DD-r²SCANH with spin-orbit coupling predicts that Sr2LaN2Cl (space group P-3m1) has an excess of the least direct gap over the band gap by DD-r2SCANH of 0.00 eV.
r2SCAN gives Nd2Se3 (space group Pnma) (remark: 4f moments left out) a magnetic moment of 0.00 μB per atom.
r2SCAN gives Ba4IrO6 (space group R-3c) a largest atomic moment of 0.46 μB, a magnetisation of 0.00 T and a lead of parallel spins over the best other order of -3 meV per magnetic atom.
r²SCAN+rVV10 predicts that Ba₂CeN₂ (space group C2/m, no. 12) has a density of 5.84 g/cm³, an energy above competing phases of 36 meV/atom, a cohesive energy of 4.72 eV/atom and a states at Fermi level of 0.81 per eV per atom.